{"compound": "slab model of the tetragonal Hf₀.₅Zr₀.₅O₂ (101) surface (P42/nmc, free-standing, 6 cation layers)", "system": "Miller indices referred to a 3.6 × 3.6 × 5.2 Å cell, alternating Hf and Zr planes, 1×2 supercell, clean surfaces", "method": "r²SCAN+rVV10", "remark": "not checked against measurements", "mean bond length in cation layer 1 (counted from the face with the higher vacuum level) [Å]": 2.135, "mean bond length in cation layer 2 (counted from the face with the higher vacuum level) [Å]": 2.152, "mean bond length in cation layer 3 (counted from the face with the higher vacuum level) [Å]": 2.151, "mean bond length in cation layer 4 (counted from the face with the higher vacuum level) [Å]": 2.148, "mean bond length in cation layer 5 (counted from the face with the higher vacuum level) [Å]": 2.144, "mean bond length in cation layer 6 (counted from the face with the higher vacuum level) [Å]": 2.129}
{"compound": "slab model of the tetragonal ZrO₂ (112) surface (P42/nmc, free-standing, 8 cation layers)", "system": "HCl adsorbed on both surfaces at 3 per 37 Å² each, indexed to lattice parameters 3.6, 3.6 and 5.2 Å", "method": "r²SCAN+rVV10", "remark": "not checked against measurements; it may have no barrier to the lower form; only metastable", "mean bond length in cation layer 1 (counted from the surface, mean of both faces) [Å]": 2.217, "mean bond length in cation layer 2 (counted from the surface, mean of both faces) [Å]": 2.165, "mean bond length in cation layer 3 (counted from the surface, mean of both faces) [Å]": 2.127, "mean bond length in cation layer 4 (counted from the surface, mean of both faces) [Å]": 2.149}
{"compound": "free-standing (110) slab of monoclinic (P21/c) HfO₂ with 8 cation layers", "system": "each face with 3 extra O in peroxide form per 38 Å² surface cell", "method": "r²SCAN+rVV10", "remark": "not checked against measurements", "mean bond length in cation layer 1 (counted from the surface, mean of both faces) [Å]": 2.090, "mean bond length in cation layer 2 (counted from the surface, mean of both faces) [Å]": 2.154, "mean bond length in cation layer 3 (counted from the surface, mean of both faces) [Å]": 2.124, "mean bond length in cation layer 4 (counted from the surface, mean of both faces) [Å]": 2.124}